Simulation summary

NbNi3Si2 in C2/m; HSE06; formation energy -0.58 eV/atom
MnFe2Pd2Ni7 in Pmm2; rMS-RPBEl (remark: doubtful: it includes the strain energy of another functional's geometry); formation energy -0.14 eV/atom